We ran r2SCAN+rVV10 on the band of the Ge-P stretch of PH2 bonded to Ge (one mode per cell) at the reacting site after the step PH3(g) → PH2* + H* (at the two atoms of one dimer (bare Ge and bare Ge)) on clean Si(001)-2×1 (2.4 nm² cell) (remark: the product may have lower forms) and found that its harmonic wavenumber is 345 cm-1 and its harmonic wavenumber with D in place of H is 336 cm-1.
When a complex of carbon incorporated on the silicon sublattice and nitrogen incorporated on the oxygen sublattice in α-quartz silica in No. 154 (charge 0, C1 symmetry, local vibrational mode: the 2nd highest of 4, mainly a stretch of O-C, in a phonon gap) is calculated with HSE06 at r2SCAN's lattice (remark: its lab check passed, but had no case like this), the harmonic wavenumber is 1033 cm-1.